DFT results

Within r2SCAN meta-GGA, sinoite (Si2N2O) (-0.5% uniaxial strain along [001]) is found to have a strain energy of 0.374 meV per atom and a uniaxial stress (+ tensile, − compressive) of -1.660 GPa.
Within DFT (PBEsol), LiScC (F-43m, No. 216) (+2% uniaxial strain along [111], other dimensions held) is found to have a strain energy of 2.294 meV per atom and a uniaxial stress (+ tensile, − compressive) of 3.319 GPa.
Within r2SCAN+rVV10, W3MoSe2Te6 (P3m1, No. 156) (+1.2% uniaxial strain along [1-100]) is found to have a strain energy of 1.530 meV per atom and a uniaxial stress (+ tensile, − compressive) of 1.667 GPa.
Within CHGNet 0.3.0+D3(BJ) (machine-learned potential), chalcopyrite CuGaSe2 (I-42d) (+1.6% uniaxial strain along [100], other dimensions held) is found to have a strain energy of 1.157 meV per atom and a uniaxial stress (+ tensile, − compressive) of 1.058 GPa.
Within r2SCAN meta-GGA, Hf3SnO8 (I-42m) (+3.6% biaxial strain in the (001) plane, other dimensions held) is found to have a strain energy of 50.60 meV per atom and an average in-plane stress (σxx + σyy)/2 (tensile > 0) of 18.63 GPa.
Within r2SCAN+D3(BJ), ZnSiN2 (R3m, No. 160) (-1.5% biaxial strain in the (10-10) plane) is found to have a strain energy of 5.991 meV per atom and an average in-plane stress (σxx + σyy)/2 (tensile > 0) of -6.154 GPa.
M'-type LuTaO4 (-2.4% biaxial strain in the (100) plane) was studied in r2SCAN meta-GGA, where its strain energy equals 12.40 meV per atom and its average in-plane stress (σxx + σyy)/2 (tensile > 0) equals -7.328 GPa.
Within MS1, wurtzite GaAs (-1% biaxial strain in the (11-20) plane) is found to have a strain energy of 1.823 meV per atom and an average in-plane stress (σxx + σyy)/2 (tensile > 0) of -1.176 GPa.